Computed values

Compound, Space group, System, Method, Remark, Formation energy [eV per atom]
ZnInPTe, R3m, -, HSE06, -, -0.46
Sc4Bi2PSe, P4/mmm, -, LDA, -, -1.10
KCuC2, P4/mmm, -, SevenNet-0 (machine-learned potential), -, 0.18
NiAg, Pmma, ferromagnetic configuration, optB88-vdW, doubtful: it includes the strain energy of another functional's geometry, 0.28
Pb₃CdTe₄, R3̄m, -, optB88-vdW, doubtful: it includes the strain energy of another functional's geometry, -0.38
YNiAg, Pmma, -, PBEsol, -, -0.30
LuCo, R3̄m, -, PBEsol, -, 0.20
ordered Sr₀.₅Ca₀.₅Ni₄Sn₂, I422, -, r2SCAN-L, -, -0.31